First-principles data

Task: estimate the optB86b-vdW result for a bilayer of GaSe-type Ga2SeTe (Se-Ga-Ga-Te from the bottom) on ZrSe2 in AbC CbbC stacking (stacking notation starts at the bottom, capitals mark anions, common in-plane lattice imposed on the layers) (remark: not checked against measurements; rough, as the gap is nearly or fully closed; sensitive to the choice of valence shells).
Answer: energy relative to AbC AccA stacking 79.72 meV per unit cell and d_int (distance between the layers' facing atomic planes) 3.708 Å